According to rev-vdW-DF2+SOC, ordered Ba$_{0.5}$Sr$_{0.5}$NiO$_3$ (space group Fm$\bar{3}$m, #225) (remark: doubtful: it includes the strain energy of another functional's geometry) has an enthalpy of mixing ΔH$_{mix}$ from the Pm$\bar{3}$m end members SrNiO$_3$ and BaNiO$_3$ of 5.746 meV atom⁻¹.